Simulation summary

| compound | symmetry | functional | net spin moment [μB/atom] |
|---|---|---|---|
| Sr3ScAl2O8 | C2/c | r2SCAN | 0.1 |
| Pa2ZnSi3 | P-6m2 | r2SCAN | 0.0 |
| Sc3FeGa3Ge2 | P-62m | r2SCAN | 0.0 |
| V2Ru5Ir | Amm2 | r2SCAN | 0.1 |